Simulation summary

Compound	Space group	System	Method	Computed band gap [eV]
trigonal Zr₄HfSe₅Te₅	P3m1	-1.5% uniaxial strain along [1-100]	rev-vdW-DF2	0.00